{"compound": "As₃BiS₆(001)", "space_group": "P2₁/m, no. 11", "system": "outermost layer S, subsurface As and S, from the bulk band edges", "method": "r²SCAN+rVV10", "ionisation energy [eV]": 5.3}
{"compound": "SrBPO5", "space_group": "P3121", "system": "(21-30) surface, ending in O (out of BO2) over O (out of BO3), SrPO2 (out of Sr2BP2O2), O, SrP (out of SrPO), BO (out of BO2), O, 2 O (out of 3 O), O, BO3, SrBPO2 (out of Sr2BP2O2), O, SrP (out of SrPO) and BO2, from the bulk band edges", "method": "r2SCAN", "ionisation energy [eV]": 7.4}
{"compound": "novgorodovaite (Ca₂(C₂O₄)Cl₂·2H₂O)", "system": "(021) face, outermost layer O₂Cl, subsurface C, from the bulk band edges", "method": "r2SCAN", "ionisation energy [eV]": 7.6}
{"compound": "O₄TiV(001)", "space_group": "C2/m, no. 12", "system": "outermost layer O, subsurface VO, from the bulk band edges", "method": "r²SCAN+U", "ionisation energy [eV]": 7.0}